DFT results

crystal, symmetry, system, theory, remark, result, measured
Al3BN4, "P-43m, cubic", -, HSE06@PBE, -, calculated E_g (direct) 4.654 eV, -
Ba2SnTiO6, "Fm-3m, cubic", +1% biaxial strain in the (001) plane, LDA, -, calculated bandgap 2.48 eV, -
VSnTe4, "P2/m, monoclinic", on the lattice of VPtTe4, vdW-DF-cx, -, magnetic moment 0.17 μB/atom, -
Cr3TaCN3, "P3m1, trigonal", +1.6% uniaxial strain along [0001], LDA, -, calculated bandgap 0.00 eV, -
Co2PtNi, "Cmmm, orthorhombic", -, EAM (force field), without LO-TO splitting, maximum zone-center phonon frequency (no LO-TO splitting) 284 cm⁻¹, -
In3GaO6, "R3, rhombohedral", +2% biaxial strain in the (0001) plane, PBEsol, doubtful, hole effective mass (harmonic mean over directions) 2.551 m₀; strain energy 9.633 meV per atom, -
wurtzite MgO, P63mc, at 4.5 GPa, PBEsol, -, a-axis lattice constant 3.453 Å; cell length c 4.150 Å; mass density 3.124 g cm⁻³; nearest-neighbor distance averaged over all atoms 1.994 Å; min. O–1NN distance 1.994 Å; maximum distance from O to its first-shell neighbors 2.075 Å, "MgO (periclase, Fm-3m) at ambient pressure: density 3.56 g/cm³"
IrCu2Al3, "Fmm2, orthorhombic", at 3 GPa, r2SCAN, -, DOS within ~0.2 eV of E_F 0.298 states/eV per atom, -
CsLi3S2, "P-3m1, trigonal", -, PBE, -, electron band mass 0.44 m₀, -
GeSi7C8, "P3m1, trigonal", -, PET-OMAD-S (machine-learned potential), -, volume 10.5 Å3/atom, -
YScMn2O6, P-3m1, -, PET-OMat-S (machine-learned potential), -, compression modulus 162 GPa, -
TiPtSi2, "Pmn21, orthorhombic", +0.75% biaxial strain in the (001) plane, SevenNet-l3i5 (machine-learned potential), -, strain energy 0.792 meV per atom; mean in-plane normal stress in the tension-positive convention 1.120 GPa, -